Crystal, Space group, Theory, Result
CsSbS₆, #14, r2SCAN+rVV10 shifted to the HSE06 gap, calculated absorption onset relative to the band gap 0.12 eV; direct absorption edge (α = 10 μm⁻¹) 2.95 eV; direct optical absorption coefficient α at λ = 589 nm 0.00 per μm; ideal PCE at 0.5 μm absorber thickness (direct transitions only) 12.9 %
TiBrCl, #31, r2SCAN+U+rVV10 shifted to the HSE06 gap, calculated absorption onset relative to the band gap 0.14 eV; direct absorption edge (α = 10 μm⁻¹) 2.83 eV; direct optical absorption coefficient α at λ = 589 nm 0.00 per μm; ideal PCE at 0.5 μm absorber thickness (direct transitions only) 6.0 %
KLiSiAs₂, #12, r2SCAN shifted to the HSE06 gap, calculated absorption onset relative to the band gap 0.30 eV; direct absorption edge (α = 10 μm⁻¹) 2.64 eV; direct optical absorption coefficient α at λ = 589 nm 2.8 per μm; ideal PCE at 0.5 μm absorber thickness (direct transitions only) 13.2 %
Li₃NiIn₂O₆, #12, r2SCAN+U shifted to the HSE06 gap, calculated absorption onset relative to the band gap 0.24 eV; direct absorption edge (α = 10 μm⁻¹) 3.18 eV; direct optical absorption coefficient α at λ = 589 nm 0.00 per μm; ideal PCE at 0.5 μm absorber thickness (direct transitions only) 9.9 %
Pd₂PoO₄, #88, r2SCAN shifted to the HSE06 gap, calculated absorption onset relative to the band gap 0.07 eV; direct absorption edge (α = 10 μm⁻¹) 2.20 eV; direct optical absorption coefficient α at λ = 589 nm 7.7 per μm; ideal PCE at 0.5 μm absorber thickness (direct transitions only) 28.5 %
LiCePO, #129, r2SCAN shifted to the HSE06 gap, calculated absorption onset relative to the band gap 0.01 eV; direct absorption edge (α = 10 μm⁻¹) 1.08 eV; direct optical absorption coefficient α at λ = 589 nm 71 per μm; ideal PCE at 0.5 μm absorber thickness (direct transitions only) 15.7 %
Sr2MnNbO6, I4/m, r2SCAN+U shifted to the HSE06 gap, calculated absorption onset relative to the band gap 0.60 eV; direct absorption edge (α = 10 μm⁻¹) 3.16 eV; direct optical absorption coefficient α at λ = 589 nm 0.00 per μm; ideal PCE at 0.5 μm absorber thickness (direct transitions only) 10.4 %
Ag6Si2O7, P21, r2SCAN shifted to the HSE06 gap, calculated absorption onset relative to the band gap 0.83 eV; direct absorption edge (α = 10 μm⁻¹) 3.39 eV; direct optical absorption coefficient α at λ = 589 nm 0.41 per μm; ideal PCE at 0.5 μm absorber thickness (direct transitions only) 11.1 %
ZrSe₂Br₂, #2, r2SCAN+rVV10 shifted to the HSE06 gap, calculated absorption onset relative to the band gap 0.09 eV; direct absorption edge (α = 10 μm⁻¹) 3.42 eV; direct optical absorption coefficient α at λ = 589 nm 0.74 per μm; ideal PCE at 0.5 μm absorber thickness (direct transitions only) 18.4 %
Sr₂CaUP₄, #10, r2SCAN+rVV10 shifted to the HSE06 gap, calculated absorption onset relative to the band gap 0.61 eV; direct absorption edge (α = 10 μm⁻¹) 1.73 eV; direct optical absorption coefficient α at λ = 589 nm 20 per μm; ideal PCE at 0.5 μm absorber thickness (direct transitions only) 8.3 %
MgNiPdO4, Imma, r2SCAN+U shifted to the HSE06 gap, calculated absorption onset relative to the band gap 0.71 eV; direct absorption edge (α = 10 μm⁻¹) 3.13 eV; direct optical absorption coefficient α at λ = 589 nm 0.90 per μm; ideal PCE at 0.5 μm absorber thickness (direct transitions only) 12.2 %
K3Ag2ZnF9, C2/m, r2SCAN shifted to the HSE06 gap, calculated absorption onset relative to the band gap 0.03 eV; direct absorption edge (α = 10 μm⁻¹) 0.45 eV; ideal PCE at 0.5 μm absorber thickness (direct transitions only) 1.0 %
Na₂RuH₆, #63, r2SCAN shifted to the HSE06 gap, calculated absorption onset relative to the band gap 0.74 eV; direct absorption edge (α = 10 μm⁻¹) 3.28 eV; direct optical absorption coefficient α at λ = 589 nm 0.66 per μm; ideal PCE at 0.5 μm absorber thickness (direct transitions only) 16.4 %
BaInAlTe₄, #125, r2SCAN+rVV10 shifted to the HSE06 gap, calculated absorption onset relative to the band gap 0.37 eV; direct absorption edge (α = 10 μm⁻¹) 2.66 eV; direct optical absorption coefficient α at λ = 589 nm 1.2 per μm; ideal PCE at 0.5 μm absorber thickness (direct transitions only) 17.5 %
Bi3ScS6, P21/m, r2SCAN shifted to the HSE06 gap + spin-orbit coupling, calculated absorption onset relative to the band gap 0.29 eV; direct absorption edge (α = 10 μm⁻¹) 2.00 eV; direct optical absorption coefficient α at λ = 589 nm 14 per μm; ideal PCE at 0.5 μm absorber thickness (direct transitions only) 24.4 %
Li₃AsSe₄, #31, r2SCAN shifted to the HSE06 gap, calculated absorption onset relative to the band gap 0.31 eV; direct absorption edge (α = 10 μm⁻¹) 2.89 eV; direct optical absorption coefficient α at λ = 589 nm 0.00 per μm; ideal PCE at 0.5 μm absorber thickness (direct transitions only) 8.5 %
NiSiSe, #29, r2SCAN shifted to the HSE06 gap, calculated absorption onset relative to the band gap 0.59 eV; direct absorption edge (α = 10 μm⁻¹) 1.38 eV; direct optical absorption coefficient α at λ = 589 nm 45 per μm; ideal PCE at 0.5 μm absorber thickness (direct transitions only) 5.5 %
Rb3La2NpS6, C2/m, r2SCAN+rVV10 shifted to the HSE06 gap, calculated absorption onset relative to the band gap 0.07 eV; direct absorption edge (α = 10 μm⁻¹) 2.68 eV; direct optical absorption coefficient α at λ = 589 nm 0.00 per μm; ideal PCE at 0.5 μm absorber thickness (direct transitions only) 18.2 %
AgIn₄GaSe₈, #111, r2SCAN+rVV10 shifted to the HSE06 gap, calculated absorption onset relative to the band gap 0.15 eV; direct absorption edge (α = 10 μm⁻¹) 2.83 eV; direct optical absorption coefficient α at λ = 589 nm 4.3 per μm; ideal PCE at 0.5 μm absorber thickness (direct transitions only) 27.5 %
Sr₁₃Y₆F₄₃, #146, r2SCAN shifted to the HSE06 gap, calculated absorption onset relative to the band gap 0.76 eV; direct absorption edge (α = 10 μm⁻¹) 2.01 eV; direct optical absorption coefficient α at λ = 589 nm 18 per μm; ideal PCE at 0.5 μm absorber thickness (direct transitions only) 9.8 %
Ba2AgAs, R-3m, r2SCAN+rVV10 shifted to the HSE06 gap, calculated absorption onset relative to the band gap 0.13 eV; direct absorption edge (α = 10 μm⁻¹) 1.76 eV; direct optical absorption coefficient α at λ = 589 nm 29 per μm; ideal PCE at 0.5 μm absorber thickness (direct transitions only) 28.6 %
BiMnVO₅, #2, r2SCAN+U shifted to the HSE06 gap, calculated absorption onset relative to the band gap 0.02 eV; direct absorption edge (α = 10 μm⁻¹) 2.54 eV; direct optical absorption coefficient α at λ = 589 nm 0.00 per μm; ideal PCE at 0.5 μm absorber thickness (direct transitions only) 16.2 %
Li3MnTi2S6, C2/m, r2SCAN shifted to the HSE06 gap, calculated absorption onset relative to the band gap 0.26 eV; direct absorption edge (α = 10 μm⁻¹) 1.59 eV; direct optical absorption coefficient α at λ = 589 nm 14 per μm; ideal PCE at 0.5 μm absorber thickness (direct transitions only) 27.4 %
RuBr3Cl, Cmcm, r2SCAN+rVV10 shifted to the HSE06 gap, calculated absorption onset relative to the band gap 0.21 eV; direct absorption edge (α = 10 μm⁻¹) 1.94 eV; direct optical absorption coefficient α at λ = 589 nm 14 per μm; ideal PCE at 0.5 μm absorber thickness (direct transitions only) 22.2 %
KMo₃O₆(PO₄)₂, #11, r2SCAN+U shifted to the HSE06 gap, calculated absorption onset relative to the band gap 0.33 eV; direct absorption edge (α = 10 μm⁻¹) 2.48 eV; direct optical absorption coefficient α at λ = 589 nm 0.00 per μm; ideal PCE at 0.5 μm absorber thickness (direct transitions only) 4.9 %
CuCmS2, P21/c, r2SCAN shifted to the HSE06 gap, calculated absorption onset relative to the band gap 0.04 eV; direct absorption edge (α = 10 μm⁻¹) 2.74 eV; direct optical absorption coefficient α at λ = 589 nm 0.00 per μm; ideal PCE at 0.5 μm absorber thickness (direct transitions only) 17.3 %
Rb2CaCe2S6, C2/m, r2SCAN+rVV10 shifted to the HSE06 gap, calculated absorption onset relative to the band gap 0.21 eV; direct absorption edge (α = 10 μm⁻¹) 2.77 eV; direct optical absorption coefficient α at λ = 589 nm 0.00 per μm; ideal PCE at 0.5 μm absorber thickness (direct transitions only) 8.7 %
C₁₀H₁₄N₃NaO₅S, #2, r2SCAN+rVV10 shifted to the HSE06 gap, calculated absorption onset relative to the band gap 0.04 eV; direct absorption edge (α = 10 μm⁻¹) 3.51 eV; direct optical absorption coefficient α at λ = 589 nm 0.00 per μm; ideal PCE at 0.5 μm absorber thickness (direct transitions only) 1.2 %
Tl₄Sc₃NpTe₈, #166, r2SCAN+rVV10 shifted to the HSE06 gap, calculated absorption onset relative to the band gap 0.58 eV; direct absorption edge (α = 10 μm⁻¹) 1.74 eV; direct optical absorption coefficient α at λ = 589 nm 12 per μm; ideal PCE at 0.5 μm absorber thickness (direct transitions only) 13.5 %
Cs₂CuAs, #63, r2SCAN+rVV10 shifted to the HSE06 gap, calculated absorption onset relative to the band gap 0.25 eV; direct absorption edge (α = 10 μm⁻¹) 2.24 eV; direct optical absorption coefficient α at λ = 589 nm 3.1 per μm; ideal PCE at 0.5 μm absorber thickness (direct transitions only) 20.5 %
Cu₂IBr, #122, r2SCAN+rVV10 shifted to the HSE06 gap, calculated absorption onset relative to the band gap 0.02 eV; direct absorption edge (α = 10 μm⁻¹) 4.06 eV; direct optical absorption coefficient α at λ = 589 nm 0.00 per μm; ideal PCE at 0.5 μm absorber thickness (direct transitions only) 12.4 %
FrSb2, C2/m, r2SCAN+rVV10 shifted to the HSE06 gap, calculated absorption onset relative to the band gap 0.43 eV; direct absorption edge (α = 10 μm⁻¹) 1.93 eV; direct optical absorption coefficient α at λ = 589 nm 16 per μm; ideal PCE at 0.5 μm absorber thickness (direct transitions only) 20.1 %